Computed values

We ran r²SCAN on V₃AsSe₃ [P6₃/m] and found that its largest atomic magnetic moment is 1.64 Bohr magnetons, its net magnetization is 0.00 T, its Fermi-level spin polarization magnitude is 0.0 % and its energy by which FM order is favored over the best competing order is -89 meV per magnetic atom.